DFT results

the surface step CHC(O)O* + O* → CC(O)O* + OH* on the (100) face of rhodium was studied in rev-vdW-DF2 (remark: this method missed its lab check), where its ETS − EIS, with the reactants adsorbed separately as the initial state equals 0.83 eV.

the surface step CHC(O)O* + O* → CC(O)O* + OH* on the (100) face of iridium was studied in RPBE//rev-vdW-DF2, where its ETS − EIS, with the reactants adsorbed separately as the initial state equals 0.81 eV.

the reaction Ru(EtCp)(dmpd)* + H* → Ru(dmpd)* + EtCpH* on Ru(10-11) (EtCpH: 1-ethylcyclopentadiene, dmpd: 2,4-dimethylpentadienyl) was studied in r2SCAN+rVV10//rev-vdW-DF2 (remark: the same calculation in rev-vdW-DF2 missed its lab check; the path may rise further; only an estimate, as no saddle converged), where its ETS − EIS, with the reactants adsorbed separately as the initial state equals 1.49 eV.

the reaction Mo(N(CH3)2)2* + H* → Mo(N(CH3)2)* + HN(CH3)2* on Mo/Si-terminated tetragonal MoSi2(110) was studied in RPBE//rev-vdW-DF2 (remark: the saddle is only one stage's, and another may be higher; DFT didn't follow the whole path), where its ETS − EIS, with the reactants adsorbed separately as the initial state equals 1.07 eV.